When the V_Si (q = 0) defect (site 1 of 3) in Ba2SrSi6 (P-1) (relative to the pure elements, supercell of 36 atoms) is calculated with MACE-MPA-0 (machine-learned potential), the formation energy E_f is 0.65 eV.
When the V_P (q = 0) defect (next to 3 Mo and 3 Ta) in TaWMoP3 (P3m1) (relative to the pure elements, supercell of 24 atoms) is calculated with r²SCAN, the formation energy E_f is 3.64 eV.